Simulation summary

Hf2CrAl (space group P4/mmm); DFT-r2SCAN; μ_Hf: -0.13 Bohr magnetons; μ_Cr: 1.14 Bohr magnetons
Sr₂Ta₅O₉ (space group P4/mmm, no. 123); DFT-r2SCAN; V_zz(Sr): -0.20 ×10²¹ V/m²; η of the EFG at Sr: 0.00; Sr quadrupolar coupling constant C_Q (absolute value): 1.46 MHz; Sr NQR frequency ν_NQR (highest line): 0.243 MHz
LiTl₂CdBr₅ (space group Cmc2₁, no. 36); r²SCAN+rVV10; V_zz(Li): 0.091 ×10²¹ V/m²; η of the EFG at Li: 0.40; Li quadrupolar coupling constant C_Q (absolute value): 0.088 MHz; Li NQR frequency ν_NQR (highest line): 0.045 MHz; V_zz(Cd): -3.46 ×10²¹ V/m²; η of the EFG at Cd: 0.92
Cu₆Au (space group R3̄m, no. 166); DFT-r2SCAN; ρ × λ (worst axis): 8.38 ×10⁻¹⁶ Ω m²